First-principles data

Calculations on ordered In₀.₅Ga₀.₅Se (space group P6̄m2) ((0001) biaxial strain, ε = -0.8%) with HSE06@PBE yield a computed smallest direct gap of 1.423 eV.
Calculations on V6AlSb (space group Pm-3) with GGA-PBE yield a lattice constant a of 4.878 Å, a theoretical density of 6.502 g cm⁻³, an avg. NN distance rNN of 2.422 Å, a minimum first-shell coordination distance d_min of Al of 2.701 Å and a distance from aluminum to the furthest atom in its first coordination sphere of 2.701 Å.